Computed values

## Ga3LuO6 [No. 8], +2.4% equibiaxial strain in (010)
HSE06@PBE results
computed band gap: 3.7 eV

## CuAl2 [Fm-3m], on the lattice of PtAl2
DFT (PBE) results
computed band gap: 0.0 eV
measured: unstrained CuAl2 (CuAl2 type, I4/mcm): band gap = 0 eV (a metal, no gap)

## gamma-lithium arsenate, -0.75% equibiaxial strain in (001)
PBE0@PBE results
computed band gap: 6.9 eV

## GaBPSb [No. 25]
DFT (LDA) results
computed band gap: 0.0 eV